DFT results

orthorhombic Hf2TiNi3 (space group Pmmn) by r2SCAN meta-GGA → mean interband ε2 from 800 to 2500 nm 40
trigonal CoIr2 (space group P-3m1) by r2SCAN meta-GGA → mean interband ε2 from 800 to 2500 nm 88
tetragonal PdBe12 (space group I4/mmm) by r2SCAN meta-GGA → mean interband ε2 from 800 to 2500 nm 28
tetragonal Ti5InGa4 (space group P4/mmm) by r2SCAN meta-GGA → mean interband ε2 from 800 to 2500 nm 23